DFT results

| Compound | System | Method | Remark | Result |
|---|---|---|---|---|
| amorphous In-Ga-Zn oxide (In:Ga:Zn = 3:1:1) | Ga atom (bonded to 5 O at 1.83 to 2.06 Å), defect-free, quenched sample 5 | r2SCAN | such values missed their lab check; a learned potential made the glass | ⁷¹Ga C_Q 21.0 MHz; EFG tensor asymmetry 0.89 |
| CCHCHC* dissociation into CHCHC* and C* on Rh(100) | - | optB88-vdW//rev-vdW-DF2 | the same calculation in rev-vdW-DF2 missed its lab check | activation energy from the adsorbed reactant 1.35 eV |
| gas-phase dissociation V(NtBu)F3⁻ → VF3 + NtBu⁻ | - | ωB97M-V//ωB97X-D3(BJ) | not checked against measurements | dissociation energy at 0 K 5.29 eV |
| Ir(111) surface with a (2×2) overlayer of O in fcc hollows at 0.25 ML coverage | band of the bend of IrH bonded to 9 Ir (the higher in wavenumber of 2 such; one mode per cell) at the reacting site after the step Pt(MeCp)Me3 → C9H15Pt* + H* (Pt(MeCp)Me3 dissociates at a C-H bond of the ring's methyl), 1.0 nm² surface cell | PBEsol | such values missed their lab check in r2SCAN+rVV10; the product may have lower forms | ν̃_harm 495 cm^-1 |
| bare bixbyite Y2O3(111) surface | reaction Y* + CF3COOH(g) → Y(CF3COO)* + H* (on O) at a top Y atom (originally bonded to 5 O), 1.94 nm² supercell | ωB97M-V//r²SCAN+rVV10 | not checked against measurements; a state may be metastable | reaction energy ΔE for taking up the ligand -3.21 eV |
| indium gallium oxide (amorphous, 1 In per 5 Ga) | In atom (bonded to 5 O at 2.07 to 2.30 Å), sample 3, generated by quenching, no defect introduced | r2SCAN | such values missed their lab check, which had only other elements; a learned potential made the glass | ¹¹⁵In quadrupolar coupling constant C_Q 88 MHz; EFG tensor asymmetry 0.58 |
| amorphous Al2O3 on amorphous InGaZnO4 | Ga atom (bonded to 4 O at 1.82 to 1.92 Å; 2.3 Å from the defect's centre; 1.2 Å into the amorphous InGaZnO4 from the interface) at an O vacancy with added H and F (charge +2; 0.6 Å into the amorphous InGaZnO4 from the interface) in a stack | r²SCAN ΔSCF on HSE06 geometries | atoms' shifts narrowly missed their lab check; one small model of the interface; includes a wider rearrangement of the stack; an unsure alignment | ΔE_B(Ga 2p) relative to the same atom in the defect-free system 0.54 eV |
| the reaction Ti(CH3CH(CH3)O)4* → TiO(CH3CH(CH3)O)3* + CH3CHCH3* on N/Ti-terminated TiN(100) | - | r²SCAN+rVV10//rev-vdW-DF2 | this method puts whole depositions too far uphill | reaction energy with each species adsorbed separately -0.52 eV |